Cr3Fe(0001) surface [R-3m], slab thickness = 4.8 Å | r²SCAN (remark: doubtful) | net magnetization 0.98 Bohr magnetons per atom
FeCoPtNi(100) surface [I-4m2], slab thickness = 5.5 Å | GGA-PBEsol | net magnetization 1.48 Bohr magnetons per atom
NiCu [I41/amd], (001) surface, 5.2 Å film | r²SCAN+SOC | net magnetization 0.35 Bohr magnetons per atom
CaMnF6(001) surface [Fm-3m], slab thickness = 4.0 Å | r²SCAN | net magnetization 0.38 Bohr magnetons per atom
FeCoGa [I4mm] | HSE12s | net magnetization 1.62 Bohr magnetons per atom
ScInMnSe3 [Cmcm], (110) surface, 3.7 Å film | r²SCAN (remark: not the ground state) | net magnetization 0.83 Bohr magnetons per atom
Co2Ni3Cu2 [Cm] | r²SCAN | net magnetization 0.81 Bohr magnetons per atom
Ti2Au3 [P4/nmm] | GGA-PBEsol | net magnetization 0.06 Bohr magnetons per atom